Calculated properties

PBE0@PBE gives Ruddlesden-Popper Ba₂SnO₄ [No. 139] a computed minimum vertical band gap of 5.492 eV. DFT (PBEsol) gives B2 MgLa [Pm-3m] a mass per unit volume of 4.539 g/cm^3, an average nearest-neighbor distance ⟨d_NN⟩ of 3.385 angstrom, a cell length a of 3.909 angstrom and an average of the 8 shortest interatomic distances from the La site of 3.385 angstrom. In experiments on it, a = 3.965 Å (CsCl type, 298 K). LDA (VWN) gives cubic Tl₂NaRhF₆ [No. 225] (remark: doubtful) a harmonic average of the effective mass of holes over crystal directions of 7.649 m₀. r2SCAN meta-GGA predicts that hexagonal SrCdSi [No. 187] has a bulk modulus B_0 of 47 GPa. PET-OMAD-S (machine-learned potential) predicts that tetragonal Al₂AsP [No. 115] (2/2 superlattice) has a volume per atom of 22 Å³/atom. DFT (PBE) gives tetragonal CdZnS₂ [No. 115] a CBM effective mass of 0.14 m₀. rSCAN predicts that orthorhombic GaAlNP [No. 25] has a formation energy from the elements of -0.6 eV/atom. BLYP gives hcp Zn (pressurized to 15 GPa) a density of states within about 0.2 eV of the Fermi energy of 0.178 states/eV per atom, an average Fermi velocity of 14.60 10⁵ m/s, a ħω_p (directional average) of 9.277 eV, an ω_p (basal plane) of 8.654 eV, a Drude plasma energy ħω_p along the c axis of 10.41 eV and a direction-averaged ρλ of 9.145 10⁻¹⁶ Ω m². Measurements on Zn (P63/mmc) at ambient pressure find a plasma energy of 10 eV.